Q: What does r2SCAN+rVV10 give for a (101)-oriented AgCuGa<sub>4</sub> surface in P4/mmm (13.7 Å thin film) (remark: doubtful: the cells may differ in a second way, such as a distortion that only some of them made, so their differences needn't come from the stated change)?
A: The work function is 4.38 eV.

Task: estimate the HSE06 hybrid DFT result for a (100)-oriented Nb<sub>2</sub>Rh<sub>5</sub>Pt<sub>5</sub> surface in C2/m (5.2 Å thin film).
Answer: work function 4.71 eV

Q: What does DFT-LDA give for a (11-20)-oriented WRuB<sub>4</sub> surface in P-6m2 (8.7 Å thin film)?
A: The work function is 4.91 eV.

Q: What does mBEEF give for a (100) slab of MgAg<sub>2</sub>Cu (~10 Å thick ({110} of the parent tetragonal lattice), outermost Ag replaced by Au)?
A: The work function is 4.35 eV.

Task: estimate the DFT-LDA result for a (11-20)-oriented B<sub>4</sub>P<sub>2</sub>AsSb surface in R3m (5.1 Å thin film) (remark: doubtful).
Answer: work function 5.58 eV

Q: What does DFT (PBEsol) give for a (11-20)-oriented TaNb<sub>2</sub>VN<sub>4</sub> surface in P-6m2 (4.3 Å thin film)?
A: The work function is 3.96 eV.

Task: estimate the SOGGA result for a (10-10)-oriented PdNi<sub>3</sub> surface in R-3m (5.2 Å thin film).
Answer: work function 4.78 eV

Task: estimate the HSE06 hybrid DFT result for a (10-10)-oriented YAuSi surface in P-62m (18.0 Å thin film).
Answer: work function 2.88 eV

Task: estimate the r2SCAN meta-GGA result for a (010)-oriented Ta<sub>4</sub>W<sub>3</sub> surface in Cm (8.0 Å thin film).
Answer: work function 3.99 eV

Q: What does HSE12s give for a (010) slab of TaRu (about 10 Å thick, with cobalt in place of the outermost ruthenium) (remark: doubtful)?
A: The work function is 5.00 eV.

Q: What does optB88-vdW give for a (10-10)-oriented Y<sub>6</sub>GaSn<sub>2</sub> surface in P-62m (21.3 Å thin film)?
A: The work function is 2.41 eV.

Q: What does DFT (PBEsol) give for a (100)-oriented UCoAs<sub>2</sub> surface in P4/nmm (3.9 Å thin film)?
A: The work function is 4.73 eV.

Q: What does DFT (PBEsol) give for a (100)-oriented BaPt<sub>2</sub>Zn<sub>4</sub> surface in P4<sub>2</sub>/mnm (3.9 Å thin film)?
A: The work function is 4.17 eV.

Task: estimate the r2SCAN meta-GGA result for a (010)-oriented Sc<sub>4</sub>FeGa surface in C2/c (11.5 Å thin film).
Answer: work function 3.34 eV

Q: What does HSE06+D3(BJ) give for a sheet of BaPbI in R-3m (2 layers) (remark: doubtful)?
A: The work function is 4.59 eV.

Task: estimate the DFT (PBEsol) result for the (010) surface of YbF3 in Pnma (16.9 Å film).
Answer: work function 8.31 eV